Calculated properties

Task: estimate the r2SCAN result for cubic Ti$_{6}$Ni$_{7}$Zn$_{16}$ (Fm$\bar{3}$m, No. 225).
Answer: total magnetic moment per atom 0.2 Bohr magnetons per atom

Task: estimate the r2SCAN result for orthorhombic CaHf$_{4}$N$_{6}$ (Cmcm, No. 63).
Answer: mean atomic volume 13 A^3/atom

Task: estimate the r2SCAN result for PrNiSb2 (P4/nmm).
Answer: N(E$_{F}$) with SOC 0.57 per eV per atom

Task: estimate the r2SCAN result for orthorhombic CoPS (Pbca, No. 61).
Answer: shear modulus 130 GPa, modulus of elasticity in tension 304 GPa, lateral contraction ratio ν 0.17, mass per unit volume 5.07 g/cm³, bulk modulus (K) 153 GPa and universal anisotropic index 0.20
Experimentally, CoPS (pyrite-type derivative) has a density of 5.08 g/cm³ (298 K, tetragonal, X-ray density).

Task: estimate the r2SCAN result for Na2BaP2O7 (R32).
Answer: minimum P–O interatomic distance 1.52 Å, minimum Na–O interatomic distance 2.23 Å and minimum Ba–O interatomic distance 2.70 Å

Q: What does r²SCAN+rVV10 give for orthorhombic BiBr$_{2}$F (Immm, No. 71)?
A: The electron effective mass m* (in-plane) is 0.44 m_e, the density-of-states mass of conduction electrons is 2.2 m_e, the electron effective density of states (Nc) at 300 K is 7.9e+19 cm⁻³, the CB1–CB2 separation is 0.76 eV, the hole effective mass m$_{h}$* is 2.0 m_e and the hole effective mass parallel to the layers is 1.5 m_e.

Task: estimate the r2SCAN result for cubic UMn$_{2}$ (Fd$\bar{3}$m, No. 227).
Answer: U-projected spin moment magnitude from a calculation with spin-orbit coupling 2.36 μB, Mn-projected spin moment magnitude from a calculation with spin-orbit coupling 2.98 μB and spin contribution to the total magnetic moment with SOC 2.99 μB per formula unit

Q: What does r²SCAN+rVV10 give for rhombohedral Ba$_{4}$SrTe$_{5}$ (R$\bar{3}$m, No. 166)?
A: The energy separation ΔE to the next valence band is 0.00 eV.